Computed values

At the HSE level, silver gallium germanium sulfide (AgGaGeS4) (space group I-4, tetragonal) (remark: doubtful: two programs disagree under PBEsol) shows an average of the 4 shortest interatomic distances from the Ga site of 2.294 Å. According to r²SCAN, MgGa2GeN4 (space group Pm) has an average of the 4 shortest interatomic distances from the Ga site of 1.960 Å. According to r²SCAN, Cs2ScGaTe4 (space group C2, monoclinic) has an average of the 4 shortest interatomic distances from the Ga site of 2.647 Å. According to r²SCAN, Cu2ZnGa2Se5 (space group Cm, monoclinic) has an average of the 4 shortest interatomic distances from the Ga site of 2.439 Å.